Q: What does DFT-r2SCAN give for O3-NaNiO2 [R-3m]?
A: The net magnetic moment μ is 0.25 μB/atom.

Q: What does PBE+U give for Cd4Cr6O13 [I-43m]?
A: The net magnetic moment μ is 0.78 μB/atom.

Task: estimate the DFT (LDA) result for CrMnP2S6 [C2] (+1.5% (001) biaxial strain).
Answer: net magnetic moment μ 0.70 μB/atom

Task: estimate the WC result for Fe3CoMnNi [P4mm] (remark: doubtful).
Answer: net magnetic moment μ 0.89 μB/atom

Task: estimate the DFT-r2SCAN result for CoNi2Cu [C2/m] (+2% (001) biaxial strain).
Answer: net magnetic moment μ 0.76 μB/atom

Task: estimate the DFT (LDA) result for HfVPtTe6 [P3m1] (+1.5% (0001) biaxial strain).
Answer: net magnetic moment μ 0.16 μB/atom

Q: What does optB86b-vdW give for Bi2FeAlO6 [P4/mmm] (remark: doubtful)?
A: The net magnetic moment μ is 0.23 μB/atom.

Task: estimate the DFT-PBE result for B2 CoFe [Pm-3m] (+3% uniaxial strain along [111]).
Answer: net magnetic moment μ 2.28 μB/atom
As measured, unstrained CoFe (CsCl type (B2), Pm-3m) has a saturation moment per atom of 2.35 μB (atomically ordered).

Q: What does DFT-PBE give for elemental iron [I4/mmm]?
A: The net magnetic moment μ is 0.00 μB/atom.
In experiments on Fe (bct, I4/mmm), the saturation moment per atom is 2.2 μB (40 K, 0.8 nm film on MgO(001), Au capped, polarised neutron reflection).

Q: What does DFT-PBE give for MnZn3 [P4/mmm]?
A: The net magnetic moment μ is 0.00 μB/atom.

Task: estimate the DFT-PBEsol result for Mn2Fe2N [Cmmm] (-2.25% axial strain along [001] at fixed cross-section) (remark: doubtful).
Answer: net magnetic moment μ 1.44 μB/atom

Task: estimate the DFT (LDA) result for Mn3Fe3SnGe [P-6m2] (at a pressure of 2.5 GPa).
Answer: net magnetic moment μ 1.27 μB/atom